DFT results

Task: estimate the DFT (PBE) result for SnTe2S6 (space group P-31m).
Answer: density 3.64 g/cm³, energy above competing phases 63 meV/atom and cohesive energy 2.99 eV/atom

Q: What does DFT (r2SCAN) give for Tl2IrLu5 (space group I4/mcm)?
A: The density is 12.12 g/cm³, the cohesive energy is 4.67 eV/atom and the states at Fermi level is 0.906 per eV per atom.

Q: What does DFT (r2SCAN) give for InSr3O (space group Pm-3m) (spin-restricted)?
A: The density is 4.65 g/cm³, the cohesive energy is 3.58 eV/atom and the states at Fermi level is 0.89 per eV per atom.

Q: What does DFT (r2SCAN) give for MgTeS3O12 (space group R3)?
A: The density is 2.81 g/cm³, the energy above competing phases is 43 meV/atom and the cohesive energy is 4.27 eV/atom.

Task: estimate the DFT (r2SCAN) result for Os3ReHf4 (space group I4/mmm).
Answer: density 17.84 g/cm³, cohesive energy 7.85 eV/atom and states at Fermi level 0.31 per eV per atom

Q: What does DFT (r2SCAN) give for Au2CaSrSi2 (space group P-6m2)?
A: The density is 7.38 g/cm³, the cohesive energy is 4.04 eV/atom and the states at Fermi level is 0.29 per eV per atom.

Task: estimate the DFT (r2SCAN) result for PdCdF4 (space group I4/mcm).
Answer: density 6.24 g/cm³, energy above competing phases 25 meV/atom and cohesive energy 3.38 eV/atom

Task: estimate the DFT (r2SCAN) result for Ba2Cu8S7 (space group I-4m2).
Answer: density 5.52 g/cm³, energy above competing phases 37 meV/atom, cohesive energy 4.04 eV/atom and states at Fermi level 0.38 per eV per atom

Task: estimate the DFT (PBE) result for Zn4RbP3 (space group P4/mmm).
Answer: density 4.30 g/cm³, energy above competing phases -20 meV/atom and cohesive energy 2.27 eV/atom

Task: estimate the r2SCAN+U result for FeF4 (space group I4/mmm).
Answer: density 3.57 g/cm³

Task: estimate the DFT (r2SCAN) result for CoMnThSi2 (space group I4/mmm).
Answer: density 8.07 g/cm³, energy above competing phases 42 meV/atom, cohesive energy 5.29 eV/atom and states at Fermi level 0.55 per eV per atom

Task: estimate the r2SCAN+rVV10 result for K3Ag2Te6 (space group I4/mmm).
Answer: density 5.12 g/cm³, energy above competing phases 11 meV/atom, cohesive energy 2.80 eV/atom and states at Fermi level 0.38 per eV per atom

Q: What does DFT (PBE) give for BaMg2FeTe4I (space group I4/mcm)?
A: The density is 5.37 g/cm³, the energy above competing phases is 306 meV/atom and the cohesive energy is 2.94 eV/atom.

Q: What does DFT (r2SCAN) give for Bi2CoLa6 (space group P21/c)?
A: The density is 7.08 g/cm³, the cohesive energy is 4.25 eV/atom and the states at Fermi level is 0.54 per eV per atom.

Q: What does DFT (r2SCAN) give for CoAsP2 (space group Immm)?
A: The density is 5.34 g/cm³, the energy above competing phases is 46 meV/atom, the cohesive energy is 3.98 eV/atom and the states at Fermi level is 0.01 per eV per atom.

Q: What does r2SCAN+rVV10 give for Eu(OH)Br (space group R3m)?
A: The density is 5.40 g/cm³, the energy above competing phases is 2 meV/atom and the cohesive energy is 4.43 eV/atom.

Task: estimate the DFT (r2SCAN) result for MgAlGe (space group P4/nmm).
Answer: density 3.69 g/cm³, energy above competing phases 139 meV/atom, cohesive energy 3.11 eV/atom and states at Fermi level 0.34 per eV per atom

Q: What does r2SCAN+rVV10 give for NO3I (space group P-1)?
A: The density is 3.54 g/cm³, the energy above competing phases is 127 meV/atom and the cohesive energy is 3.08 eV/atom.

Task: estimate the vdW-DF-cx result for PtLiCsSe3 (space group P63/mmc).
Answer: density 5.83 g/cm³ and energy above competing phases 208 meV/atom

Task: estimate the r2SCAN+rVV10 result for PdReCl6 (space group R-3).
Answer: density 4.92 g/cm³ and cohesive energy 3.36 eV/atom

In experiments on YbOBr (P4/nmm), the density is 7.504 g/cm³.
Q: What does r2SCAN+D4 give for YbOBr (space group Pmmn)?
A: The density is 6.49 g/cm³.

Q: What does r2SCAN+U give for VMn2O6 (space group P1)?
A: The density is 4.84 g/cm³ and the energy above competing phases is 66 meV/atom.

Q: What does DFT (r2SCAN) give for Co4TlS4 (space group Cmmm)?
A: The density is 5.26 g/cm³, the cohesive energy is 4.01 eV/atom and the states at Fermi level is 0.468 per eV per atom.

Q: What does r2SCAN+rVV10 give for BiBaK (space group P63/mmc)?
A: The density is 5.34 g/cm³ and the cohesive energy is 2.84 eV/atom.